Simulation summary

Compound; Space group; Functional; Remark; Result
In4BiAgS8; R3m; r2SCAN+SOC; The undoped crystal's own electrons and holes change the coefficient by 10 μV/K or more up to 10¹⁸ per cm³ at 300 K, up to 10¹⁹ at 600 K and up to 10²⁰ at 900 K, and the second set's often at heavier doping and lower temperature too. Those values, of which some even have their sign reversed, hang on the gap, and on giving electrons and holes the same relaxation time. r2SCAN usually makes a gap too narrow. HSE06 gives these bands a gap of 0.66 eV; "undoped Seebeck coefficient (a, 300 K) -367 μV/K; undoped Seebeck coefficient (a, 600 K) -198 μV/K; undoped Seebeck coefficient (a, 900 K) -154 μV/K; undoped Seebeck coefficient (c, 300 K) -286 μV/K; undoped Seebeck coefficient (c, 600 K) -160 μV/K; undoped Seebeck coefficient (c, 900 K) -132 μV/K"
SnAg3; I4/mmm; PBEsol+SOC; -; "plasma energy 6.9 eV; root mean square Fermi speed 1.00 ×10⁶ m/s; states of both spins at Fermi level 0.33 per eV per atom; electron phonon coupling lambda 0.37; transport electron phonon coupling 0.39; phonon energy below which half of the transport coupling lies 9.4 meV"